Simulation summary

According to HSE06, AsZr in R3m (remark: doubtful: it includes the strain energy of another functional's geometry) has a formation energy per atom of -1.3 eV/atom.